{"compound": "H-terminated Si(100)-(2×1) (one H per dimer atom) after addition of 5.1 HCl per nm²", "system": "recoil ejection of H from the surface, single trajectory, H bonded to 1 surface Si atom and 1.55 Å lower than the highest atom, given 4.123 eV of kinetic energy along the outward normal, 1.18 nm² supercell, T = 0 K", "method": "r2SCAN molecular dynamics", "pull-back force on H at 1.98 fs [eV/Å]": 2.46, "pull-back force on H at 4.31 fs [eV/Å]": 2.77, "pull-back force on H at 7.44 fs [eV/Å]": 1.59, "pull-back force on H at 12.57 fs [eV/Å]": 0.75, "pull-back force on H at 25.32 fs [eV/Å]": 0.17, "pull-back force on H at 62.42 fs [eV/Å]": -0.04}